PET-OMAD-S (machine-learned potential) predicts that ordered CuBr0.25Cl0.75 [P-43m] has a vt (polycrystal) of 1.481 km/s and a Debye temperature from elastic constants of 186.7 K.
DFT (PBEsol) gives argutite (germanium oxide) (ε_biax = +1.5% in the (001) plane) a vt (polycrystal) of 4.578 km/s and a Debye temperature from elastic constants of 711.1 K. In experiments on unstrained GeO2 (rutile, P42/mnm), the transverse speed of sound is 4.9 km/s (298 K). In experiments on unstrained GeO2 (tetragonal, P42/mnm), the Debye temperature is 870 K.
DFT (PBEsol) gives InSc2N3 [I4/mmm] (uniaxial strain ε = +2.4% along [001]) a vt (polycrystal) of 4.690 km/s and a Debye temperature from elastic constants of 679.2 K.
DFT (PBEsol) gives Rb3KF4 [Pm-3m] a vt (polycrystal) of 2.047 km/s and a Debye temperature from elastic constants of 245.3 K.
DFT (PBEsol) gives ordered Sc0.5In0.5N [R3m] (ε_biax = -1.6% in the (0001) plane) a vt (polycrystal) of 2.857 km/s and a Debye temperature from elastic constants of 393.1 K.
DFT (PBEsol) predicts that Zr2VN3 [I4/mmm] (remark: not the ground state) has a vt (polycrystal) of 4.546 km/s and a Debye temperature from elastic constants of 678.2 K.
PET-OMAD-S (machine-learned potential) gives V2TiB6 [R-3m] a vt (polycrystal) of 6.787 km/s and a Debye temperature from elastic constants of 1115 K.
DFT (PBEsol) gives Ru2YSi2 [Fmmm] a vt (polycrystal) of 3.423 km/s and a Debye temperature from elastic constants of 448.4 K.